Computed values

GaAs, interstitial tungsten atom (W$_{\mathrm{i}}$), charge +1, spin 1/2, about C3v symmetry, nucleus: As with 4 Ga at 2.46 to 2.50 Å and 1 W at 2.89 Å, 2.89 Å from the atom with the most spin, mean of 3 alike
functional: DD-PBE0 on HSE06 geometries
remark: the isotropic part lacks core polarization
isotropic part of the ⁷⁵As hyperfine interaction: -5.09 MHz
⁷⁵As anisotropic HFCC (A∥ − A$_{iso}$)/2: -2.74 MHz